DFT results

At the r2SCAN+rVV10 level, oxygen occupying one selenium site in a single layer of 2H-WSe₂ in vacuum with both in-plane lattice constants reduced by 2% (remark: not checked against measurements) shows a neutral defect formation energy referenced to O₂ gas and solid Se of -2.11 eV.